1. CoIrTa in C2/m, no. 12: r2SCAN magnitude of e²qQ/h at the Ir site 154 MHz, highest pure quadrupole resonance frequency of iridium 80.0 MHz
2. Au2BiCa5 in I4/mcm, no. 140: r2SCAN magnitude of e²qQ/h at the Bi site 8.62 MHz, highest pure quadrupole resonance frequency of bismuth 1.44 MHz
3. Au2Si2Sr in I4/mmm, no. 139: r2SCAN magnitude of e²qQ/h at the Au site 54.9 MHz, highest pure quadrupole resonance frequency of gold 27.5 MHz
4. CrIrNi6 in I4/mmm, no. 139: r2SCAN magnitude of e²qQ/h at the Ir site 233 MHz, highest pure quadrupole resonance frequency of iridium 117 MHz
5. IrMoNbRh in Pmmm, no. 47: r2SCAN magnitude of e²qQ/h at the Ir site 44.4 MHz, highest pure quadrupole resonance frequency of iridium 23.2 MHz
6. SrAuSn2 in Cmcm: r2SCAN magnitude of e²qQ/h at the Au site 88.1 MHz, highest pure quadrupole resonance frequency of gold 44.1 MHz
7. Hg3HfO2F6 in R-3m: r2SCAN+rVV10 magnitude of e²qQ/h at the Hf site 266 MHz, highest pure quadrupole resonance frequency of hafnium 57.0 MHz
8. C16H16Au2Cl4CuN10 in C2/m, no. 12: r2SCAN+rVV10 magnitude of e²qQ/h at the Au site 610 MHz, highest pure quadrupole resonance frequency of gold 312 MHz
9. IrRu3V in P21/m, no. 11: r2SCAN magnitude of e²qQ/h at the Ir site 84.7 MHz, highest pure quadrupole resonance frequency of iridium 44.6 MHz
10. Ag3Au2Pd2 in C2/m, no. 12: r2SCAN magnitude of e²qQ/h at the Au site 49.0 MHz, highest pure quadrupole resonance frequency of gold 26.5 MHz
11. IrAuZn in P4/nmm: r2SCAN magnitude of e²qQ/h at the Au site 154 MHz, highest pure quadrupole resonance frequency of gold 76.8 MHz
12. Ba6Pd2Au in C2/m: r2SCAN+rVV10 magnitude of e²qQ/h at the Au site 43.8 MHz, highest pure quadrupole resonance frequency of gold 25.0 MHz